At the DFT (r2SCAN) level, neutral vanadium on the iron site in VFe4Au [F-43m] (supercell of 24 atoms) (remark: doubtful) shows an electronic density of states near the Fermi level (within about 0.4 eV) of 0.624 states/eV per atom, a spin polarization near the Fermi level of -34.67 %, a total spin magnetic moment of the cell of 25.58 μ_B and a maximum spin magnetic moment on a single atom of 2.700 μ_B.
At the DFT (r2SCAN) level, v_Zr^{×} in Zr2NiAl8 [P4/mmm] (supercell of 33 atoms) shows an electronic density of states near the Fermi level (within about 0.4 eV) of 0.321 states/eV per atom.
At the r2SCAN+SOC level, Cd_Al (next to 4 Rh and 4 Ru) in Ru3RhAl4 [P4/mmm] (site fraction 1/16) shows an electronic density of states near the Fermi level (within about 0.4 eV) of 0.588 states/eV per atom.
At the DFT (PBEsol) level, H_i^{×} in HfTa4Nb2C7 [P-1] (supercell of 28 atoms) shows an electronic density of states near the Fermi level (within about 0.4 eV) of 0.282 states/eV per atom.
At the hybrid DFT (HSE06) level, Sn_i^{×} in MgLaSn [P31m] (supercell of 27 atoms) shows an electronic density of states near the Fermi level (within about 0.4 eV) of 0.451 states/eV per atom.
At the DFT (PBEsol) level, Hf_Co in C15 NbCo2 [Fd-3m] (site fraction 1/16) shows an electronic density of states near the Fermi level (within about 0.4 eV) of 1.448 states/eV per atom.
At the hybrid DFT (HSE06) level, La2RuPd [Fm-3m] shows an electronic density of states near the Fermi level (within about 0.4 eV) of 0.450 states/eV per atom.
At the DFT (PBEsol) level, SrMgSi4 [P6/mmm] shows an electronic density of states near the Fermi level (within about 0.4 eV) of 0.442 states/eV per atom.
At the r2SCAN+rVV10 level, v_Mg^{×} in MgScCu2Ga2 [P-3m1] (supercell of 36 atoms) shows an electronic density of states near the Fermi level (within about 0.4 eV) of 0.444 states/eV per atom.
According to r2SCAN+SOC, Pd_Pt^{×} in TaRuPtPd [Pmmm] (supercell of 32 atoms) has an electronic density of states near the Fermi level (within about 0.4 eV) of 0.564 states/eV per atom.
At the r2SCAN+SOC level, Ga substituting for Si in IrNiSi [F-43m] (1 in 8) shows an electronic density of states near the Fermi level (within about 0.4 eV) of 0.458 states/eV per atom.
According to hybrid DFT (HSE06), Ag_Ti in C54 TiSi2 [Fddd] (site fraction 1/12) has an electronic density of states near the Fermi level (within about 0.4 eV) of 0.273 states/eV per atom.
According to r2SCAN+SOC, v_C^{×} (site 2 of 2) in Zr8C3N4 [C2/m] (supercell of 30 atoms) has an electronic density of states near the Fermi level (within about 0.4 eV) of 0.293 states/eV per atom.
At the DFT (PBEsol) level, YZn4Ga [Cmmm] shows an electronic density of states near the Fermi level (within about 0.4 eV) of 0.294 states/eV per atom.
According to DFT (r2SCAN), v_Ba^{×} in Ba3SrAu4 [Im-3m] (supercell of 32 atoms) has an electronic density of states near the Fermi level (within about 0.4 eV) of 0.693 states/eV per atom.
According to DFT (r2SCAN), Pt3Sn4 [R-3m] has an electronic density of states near the Fermi level (within about 0.4 eV) of 0.308 states/eV per atom.
At the DFT (r2SCAN) level, Nb2TiVS5O3 [Cm] shows an electronic density of states near the Fermi level (within about 0.4 eV) of 0.278 states/eV per atom, a spin polarization near the Fermi level of 49.46 % and a maximum spin magnetic moment on a single atom of 1.524 μ_B.
At the DFT (r2SCAN) level, Ir_Si^{×} in LaIr2GeSi [I4mm] (supercell of 25 atoms) shows an electronic density of states near the Fermi level (within about 0.4 eV) of 0.385 states/eV per atom.
At the SOGGA level, CaCu12 [C2/m] shows an electronic density of states near the Fermi level (within about 0.4 eV) of 0.320 states/eV per atom.
At the DFT-LDA level, Cu3AsS4 [P-43m] shows an electronic density of states near the Fermi level (within about 0.4 eV) of 0.370 states/eV per atom.
At the DFT (r2SCAN) level, I substituting for Te (4-fold site) in Sc4GeTe4 [C2/m] (1 in 24) shows an electronic density of states near the Fermi level (within about 0.4 eV) of 0.156 states/eV per atom.
According to BEEF-vdW, SrAcFeO4 [I4mm] has an electronic density of states near the Fermi level (within about 0.4 eV) of 0.400 states/eV per atom, a spin polarization near the Fermi level of -64.74 % and a maximum spin magnetic moment on a single atom of 3.548 μ_B.
According to WC, Ni_i^{×} in NiSn2 [Fm-3m] (supercell of 24 atoms) has an electronic density of states near the Fermi level (within about 0.4 eV) of 0.449 states/eV per atom.
According to r2SCAN+D3(BJ), 2H-VS2 has an electronic density of states near the Fermi level (within about 0.4 eV) of 0.235 states/eV per atom, a spin polarization near the Fermi level of -51.41 % and a maximum spin magnetic moment on a single atom of 1.003 μ_B.
At the hybrid DFT (HSE06) level, Au substituting for Cu (site 2 of 2) in Cu3In [I4/mmm] (1 in 24) shows an electronic density of states near the Fermi level (within about 0.4 eV) of 0.226 states/eV per atom.
According to DFT (PBEsol), neutral vanadium on the ruthenium site in VRu2Zn [P4/mmm] (supercell of 32 atoms) has an electronic density of states near the Fermi level (within about 0.4 eV) of 0.706 states/eV per atom, a spin polarization near the Fermi level of 5.16 %, a total spin magnetic moment of the cell of 1.378 μ_B and a maximum spin magnetic moment on a single atom of 1.068 μ_B.
At the DFT (PBEsol) level, v_N^{×} (next to 4 Hf and 2 Y) in Y2HfN3 [I4/mmm] (supercell of 30 atoms) shows an electronic density of states near the Fermi level (within about 0.4 eV) of 0.206 states/eV per atom.
At the HSE12 level, TiNbZnSn [Pmmm] shows an electronic density of states near the Fermi level (within about 0.4 eV) of 0.334 states/eV per atom.
According to hybrid DFT (HSE06), a neutral Sr vacancy in Sr2CaPt6PdB2 [P-1] (36-atom cell) has an electronic density of states near the Fermi level (within about 0.4 eV) of 0.220 states/eV per atom.
According to r2SCAN+SOC, Ge_As (next to 2 Bi and 4 Sb) in BiSbAs2 [Pm] (site fraction 1/16) has an electronic density of states near the Fermi level (within about 0.4 eV) of 0.174 states/eV per atom.
According to hybrid DFT (HSE06), Ar_i^{×} in LaRhGa6 [P4/mmm] (supercell of 32 atoms) has an electronic density of states near the Fermi level (within about 0.4 eV) of 0.240 states/eV per atom.
At the SOGGA11 level, NiAs-type ScTe shows an electronic density of states near the Fermi level (within about 0.4 eV) of 0.799 states/eV per atom.